SrCa2Pt2 (P4/mbm) by r2SCAN meta-GGA => Sr 4d partial density of states at the Fermi level per eV per Sr atom 0.24, Ca 3d partial density of states at the Fermi level per eV per Ca atom 0.11, Pt 5d partial density of states at the Fermi level per eV per Pt atom 0.056
SmPaGe2O8 (I-4m2) by r2SCAN shifted to the HSE06 gap (remark: 4f levels left out) => optical absorption edge at 1 μm⁻¹ (direct transitions only) 4.93 eV, computed absorption edge offset above E_g 0.05 eV, optical absorption edge at 10 μm⁻¹ (direct transitions only) 4.99 eV, direct-transition absorption coefficient α(589 nm) 0.00 per μm, ideal PCE at 0.5 μm absorber thickness (direct transitions only) 0.0 %
Rb2CuCl4 (P4/mmm) by r2SCAN+rVV10 => electron effective mass m_n* (density of states) 24 mₑ, conduction-band effective DOS at 300 K 3e+21 cm⁻³, splitting between the lowest CB and the next like-spin CB 2.77 eV, valence-band hole effective mass 12 mₑ, m*_DOS,h 13 mₑ, effective density of states in the valence band at 300 K 1.1e+21 cm⁻³
RbSr2SbO5 (Immm), 121Sb Mössbauer resonance by r2SCAN meta-GGA => Sb isomer shift δ (vs. InSb) 7.71 mm/s, antimony nuclear quadrupole coupling e²Qq -7.25 mm/s, EFG tensor eigenvalue V_zz for Sb 16.5 ×10²¹ V/m², asymmetry parameter η of the Sb EFG tensor 0.36
V9O17 (P1) by r2SCAN+U => density 4.65 g/cm³
Y2CrAgC (P4/mmm) by r2SCAN meta-GGA => L* 70, a* 1, color parameter b* -3, chroma in the CIE L*a*b* colour space 3
Ta2NbTe6 (C2/m) by r2SCAN+rVV10 => mean Ta Bader volume 15.6 Å3, mean Nb Bader volume 15.9 Å3, mean Te Bader volume 33.3 Å3
SrFePuN3 (P21/m) by r2SCAN meta-GGA => electron effective mass 7.70 mₑ